Simulation summary

HISS predicts that the tetragonal Ti₂Ge(101) surface (space group I4/mcm, No. 140) (3.9 Å thick film) (remark: doubtful: it includes the strain energy of another functional's geometry) has a surface energy of 2.0 J m⁻². r2SCAN gives an Au atom occupying a Pd lattice site (Au_Pd) in tetragonal Hf₂PdAg₃ (space group P4mm, No. 99) (on 1 of 4 sublattice sites) a N(E) within ~0.4 eV of EF of 0.380 states/eV per atom. mBEEF predicts that the monoclinic V₂Mo₂C₃(001) surface (space group C2/m, No. 12) (15.2 Å thick film) (remark: doubtful: it includes the strain energy of another functional's geometry) has a surface energy of 2.3 J m⁻². vdW-DF-cx gives a two-dimensional crystal of orthorhombic ZrSnSe₄ (space group Imm2, No. 44) (1L nanosheet) (remark: doubtful) an ionization potential (IP) of 5.6 eV.